First-principles data

We ran r2SCAN+rVV10 on cubic K3TaPo4 (space group I-43m) and found that its asymmetry parameter of the electric field gradient at Po is 0.00.
We ran r2SCAN+rVV10 on monoclinic RbLiSrCl4 (space group P21/m) and found that its electron density-of-states effective mass is 0.45 m0, its effective density of states at the conduction band edge at 300 K is 7.5e+18 cm^-3, its spacing of the two lowest CBs is 0.87 eV, its effective mass (holes) is 1.6 m0, its hole density-of-states effective mass is 4.0 m0 and its Nv at 300 K is 2e+20 cm^-3.
We ran r²SCAN on Zr2PdN (space group Cmcm) and found that its C11 is 278 GPa, its C12 is 128 GPa, its C13 is 120 GPa, its C22 is 250 GPa, its C23 is 166 GPa and its C33 is 305 GPa.
When trigonal Ba3MgSb2O9 (space group P-3m1) is calculated with r²SCAN, the hole eff. mass (ab plane) is 1.9 m0 and the hole effective mass along the c axis is 2.5 m0.
We ran HSE06 on monoclinic ZnCrAs2O7 (space group P21/c) and found that its calculated band gap Eg is 2.14 eV.
When trigonal Ca2Mg12Ga7 (space group P-3) is calculated with r²SCAN, the occupation n_4s per Ga atom is 1.6, the Ga 4s-band center vs. EF (occupied states) is -6.23 eV, the occupation n_4p per Ga atom is 3.6 and the Ga 4p-band center vs. EF (occupied states) is -2.11 eV.
We ran r²SCAN on Cr2SiB2 (space group Cmmm) and found that its incompressibility is 291 GPa.
We ran r2SCAN+rVV10 shifted to the HSE06 gap on monoclinic CsLiPbBr4 (space group P21/m) and found that its refractive index extrapolated to infinite wavelength is 1.95, its optical dielectric constant is 3.79, its refractive index n (λ = 589 nm) is 2.01, its static electronic birefringence is 0.089, its birefringence Δn at 589 nm is 0.098 and its Abbe value is 20.